Simulation summary

r2SCAN run on V2Ni3Rh3 (Pmmm) finished: width of hyperbolic range = 0.00 eV, mean interband ε2 from 800 to 2500 nm = 64
r2SCAN run on Cr2Rh3Zn (Pmmm, #47) (remark: With all its spins parallel, the crystal lies 78 meV per spin above this order in r2SCAN, which is far less than in the model. So its spins don't follow the model, and none of these values can be relied on) finished: Neel temperature = 549 K, mean field temperature = 887 K, Curie Weiss temperature = -723 K, magnon bandwidth = 247 meV, fastest magnon speed = 65 km/s, slowest magnon speed = 44 km/s
r2SCAN+rVV10 run on K3PtP2 (C2/c, #15) finished: wavelength (dip in reflectance) = 490 nm, reflectance (dip in reflectance) = 21 %
r2SCAN run on Hf2Ta2Ru (I4/mmm, #139) finished: absorption of a small sphere in water (400 to 700 nm) = 13 μm²/μm³, absorption of a small sphere in water (700 to 1350 nm) = 5.8 μm²/μm³
r2SCAN run on Pd19Ge12 (C2, #5) finished: volume = 15.8 Å³ per atom
r2SCAN run on Y3Sc2Cu3 (Immm, #71) finished: states at the Fermi level = 0.85 per eV per atom
r2SCAN run on ScZr2Au (P4mm, #99) (remark: metallic, and in good metals electrons carry most of the heat) finished: bulk over shear modulus = 2.29, longitudinal sound speed = 4.33 km/s, transverse sound speed = 2.28 km/s, mean sound speed = 2.55 km/s, Debye temperature = 272 K, minimum lattice thermal conductivity = 0.64 W/(m K)
r2SCAN run on NiAu4Zn3 (P4/mmm, #123) finished: wavelength (dip in reflectance) = 400 nm, reflectance (dip in reflectance) = 51 %
HSE06 run on Na2Sc2ZrSe6 (C2/m) finished: calculated band gap = 1.74 eV
r2SCAN run on CaPtAu (Imma, #74) finished: reflectance (450 nm) = 55 %, reflectance (550 nm) = 57 %, reflectance (633 nm) = 62 %, reflectance (650 nm) = 63 %
r2SCAN run on Hf2V3Ga4 (P21/c) finished: states at the Fermi level per eV per atom of its element (Hf 5d) = 0.39, states at the Fermi level per eV per atom of its element (V 3d) = 0.49, states at the Fermi level per eV per atom of its element (Ga 4s) = 0.006, states at the Fermi level per eV per atom of its element (Ga 4p) = 0.094
r2SCAN run on VMnNiIr (Pmmm, #47) finished: states at Fermi level with spin-orbit coupling = 0.77 per eV per atom, cohesive energy with spin-orbit coupling = 5.09 eV/atom
r2SCAN run on Ba6Ge5N2 (Pmmn, #59) finished: electrons per atom (filled shells, Ba 5p) = 6.0, band centre from the Fermi level (filled shells, Ba 5p) = -13.74 eV, electrons per atom (filled shells, Ge 4s) = 1.6, band centre from the Fermi level (filled shells, Ge 4s) = -7.88 eV, electrons per atom (filled shells, Ge 4p) = 3.1, band centre from the Fermi level (filled shells, Ge 4p) = -1.91 eV
r2SCAN run on Hf2Pd2Au2InAl (P-4m2, #115) finished: unscreened plasma energy of free electrons = 4.88 eV, least unscreened plasma energy over polarisations = 4.63 eV, lowest plasmon = 13.18 eV, plasmonic quality −ε1/ε2 at 633 nm = 0.22, sunlight absorbed by an opaque piece = 45 %, daylight through a 10 nm film = 37 %
r2SCAN+U run on AgNi2F6 (P-1, #2) finished: energy of formation = -1.91 eV per atom
r2SCAN+U+rVV10 run on Mn3PdO8 (R-3m) finished: elastic constant (C11) = 350 GPa, elastic constant (C12) = 74.2 GPa, elastic constant (C13) = 26.3 GPa, elastic constant (C33) = 50.2 GPa, elastic constant (C44) = 14.9 GPa, elastic constant (C14) = 3.6 GPa
r2SCAN+rVV10 run on K3Hg2Cl7 (I4/mmm) finished: mean electron mass = 0.46 electron masses
r2SCAN with spin–orbit coupling run on Sr2CaSe3 (Immm, #71) finished: r2SCAN gap with the coupling = 2.45 eV
r2SCAN run on Mg6Pd2Cu (P-3m1) finished: plasma frequency = 6.94 eV, rms Fermi velocity = 9.65 ×10⁵ m/s, resistivity times mean free path = 10.2 ×10⁻¹⁶ Ω m², lowest plasma frequency = 6.41 eV, highest plasma frequency = 7.19 eV, resistivity times mean free path along best axis = 9.70 ×10⁻¹⁶ Ω m²
r2SCAN run on Pd3Ga (P4/mbm, #127) finished: interband ε2 (3 eV) = 13, interband ε2 (5 eV) = 7.0
HSE06 run on HfTiO4 (P21212, #18) finished: calculated band gap = 4.34 eV [lab value: HfTiO4 (orthorhombic, Pbcn): optical gap = 3.42 eV (film, annealed, indirect allowed transition, XPS Hf:Ti 0.38:0.62, optical absorption)]
r2SCAN run on Pd2NbGa (P4/mmm, #123) finished: width of hyperbolic range = 0.00 eV, mean interband ε2 from 800 to 2500 nm = 27
r2SCAN shifted to the HSE06 gap run on BaZn2O3 (Immm, #71) finished: refractive index at 589 nm (along a) = 2.05, refractive index at 589 nm (along b) = 2.04, refractive index at 589 nm (along c) = 2.05
HSE06 run on Ca3Ag2Si4O14 (C2/c, #15) finished: calculated least direct gap = 2.52 eV, calculated band gap with spin-orbit coupling = 2.47 eV